Simulation summary

trigonal Cd3SSeTe [P3m1] by PET-OMat-S (machine-learned potential) -> Hill shear modulus 14.51 GPa, VRH Young's modulus 39.08 GPa, elastic tensor component C11 65.59 GPa, elastic tensor component C12 31.27 GPa, elastic tensor component C13 28.57 GPa, elastic tensor component C33 73.65 GPa
cubic ScNiBi [F-43m], cell parameters taken from YNiBi by MACE-MPA-0 (machine-learned potential) -> Hill shear modulus 39.08 GPa, VRH Young's modulus 95.47 GPa, elastic tensor component C11 110.2 GPa, elastic tensor component C12 30.68 GPa, elastic tensor component C44 38.64 GPa, VRH Poisson's ratio 0.222